S (space group P3121), Br substituting for S, 1 in 27 | GGA-PBE | mean distance from the doped site to its 2 nearest neighbours 2.543 Å | change in volume per atom 18.41 %